Within HSE06 hybrid DFT, an O vacancy with added F near the interface of Al-doped HfO2/SiO2 on Si(001) (0.5 Å into the amorphous SiO2 from interface 2, the first interface of SiO2 with HfO2) (remark: one site in one model; the passivant doesn't stay bonded at the defect; not checked against measurements) is found to have a binding energy of F relative to an interstitial F 1.5 Å into the amorphous SiO2, E_F at midgap of Si (positive = bound) of 1.06 eV and a F passivation (binding) energy vs. interstitial F at 1.5 Å depth in amorphous SiO2, E_C − E_F = 0 in Si, positive if bound of 1.06 eV.